amorphous Nb2O5, one triplet O2 molecule, at one cell's bottleneck, centred 1.9 Å from the nearest atom of the undisturbed glass, closest contact O to O 2.32 Å by transition-state theory on r²SCAN+rVV10 (remark: not checked against measurements; a learned potential made the glass; the search can miss sites where the gas takes an electron or reacts; what the saddle joins is unconfirmed; the top is approximate, as no saddle converged; uncertain by an order of magnitude or more; a real film may be far more permeable) → log₁₀[P/(mol m⁻¹ s⁻¹ Pa⁻¹)] (that cell, dilute gas, 25 °C) -50.9, log₁₀[P/(mol m⁻¹ s⁻¹ Pa⁻¹)] (that cell, dilute gas, 200 °C) -37.9, log₁₀[P/(mol m⁻¹ s⁻¹ Pa⁻¹)] (that cell, dilute gas, 400 °C) -31.3
Si30B8O72 glass (a borosilicate with cation ratio B:Si = 4:15), one CO2 molecule by transition-state theory on r²SCAN+rVV10 (remark: not checked against measurements; the glass is a bond-switching model; may hold only below about 10^4 Pa; uncertain by an order of magnitude or more; a real film may be far more permeable) → lg P at 25 °C (permeability P in mol/(m·s·Pa), dilute permeant, median over 5 cells) -28.9
GeS2 (amorphous), one HCl molecule, at one cell's bottleneck, in a ring of 12 Ge and 12 S atoms, centred 2.68 Å from the nearest atom of the undisturbed glass, closest contact H to S 2.26 Å by transition-state theory on r²SCAN+rVV10 (remark: not checked against measurements; a learned potential made the glass; for the intact gas, which may also react with the glass; the top is approximate, as no saddle converged; uncertain by an order of magnitude or more; a real film may be far more permeable) → log₁₀[P/(mol m⁻¹ s⁻¹ Pa⁻¹)] (that cell, dilute gas, 200 °C) -15.8, log₁₀[P/(mol m⁻¹ s⁻¹ Pa⁻¹)] (that cell, dilute gas, 400 °C) -15.3
TiSi2O6 (amorphous), one CH4 molecule, at one cell's bottleneck, in a ring of 2 Ti, 5 Si and 7 O atoms, centred 1.8 Å from the nearest atom of the undisturbed glass, closest contact H to O 1.99 Å by transition-state theory on r²SCAN+rVV10 (remark: not checked against measurements; a learned potential made the glass; bonds of the glass change; a lower path may be missing; uncertain by an order of magnitude or more; a real film may be far more permeable) → log₁₀[P/(mol m⁻¹ s⁻¹ Pa⁻¹)] (that cell, dilute gas, 25 °C) -40.9, log₁₀[P/(mol m⁻¹ s⁻¹ Pa⁻¹)] (that cell, dilute gas, 200 °C) -31.4, log₁₀[P/(mol m⁻¹ s⁻¹ Pa⁻¹)] (that cell, dilute gas, 400 °C) -26.5, log₁₀[P/(mol m⁻¹ s⁻¹ Pa⁻¹)] (that cell, dilute gas, 900 °C) -21.4
Ta2O5 (amorphous), one He atom, at one cell's bottleneck, in a ring of 6 Ta and 6 O atoms, centred 1.73 Å from the nearest atom of the undisturbed glass, closest contact He to O 2.09 Å by transition-state theory on r²SCAN+rVV10 (remark: not checked against measurements; a learned potential made the glass; uncertain by an order of magnitude or more; a real film may be far more permeable) → log₁₀[P/(mol m⁻¹ s⁻¹ Pa⁻¹)] (that cell, dilute gas, 25 °C) -27.7, log₁₀[P/(mol m⁻¹ s⁻¹ Pa⁻¹)] (that cell, dilute gas, 200 °C) -22.4, log₁₀[P/(mol m⁻¹ s⁻¹ Pa⁻¹)] (that cell, dilute gas, 400 °C) -19.7
amorphous GeSe2, one HF molecule, at one cell's bottleneck, in a ring of 13 Ge and 13 Se atoms, centred 2.9 Å from the nearest atom of the undisturbed glass, closest contact H to Se 2.40 Å by transition-state theory on r²SCAN+rVV10 (remark: not checked against measurements; a learned potential made the glass; uncertain by an order of magnitude or more; a real film may be far more permeable) → log₁₀[P/(mol m⁻¹ s⁻¹ Pa⁻¹)] (that cell, dilute gas, 200 °C) -12.1, log₁₀[P/(mol m⁻¹ s⁻¹ Pa⁻¹)] (that cell, dilute gas, 400 °C) -12.5
silicon-rich hydrogenated amorphous silicon nitride (SiN:H) with 13% H (modelled as Si52N56H16), one NH3 molecule, at one cell's bottleneck, centred 1.72 Å from the nearest atom of the undisturbed glass, closest contact N to Si 1.77 Å by transition-state theory on r²SCAN+rVV10 (remark: not checked against measurements; the glass is a bond-switching model; bonds of the glass change; may hold only below about 10^5 Pa; for the intact gas, which may also react with the glass; the gas reacts beyond the saddle; a lower path may be missing; uncertain by an order of magnitude or more; a real film may be far more permeable) → log₁₀[P/(mol m⁻¹ s⁻¹ Pa⁻¹)] (that cell, dilute gas, 25 °C) -74.9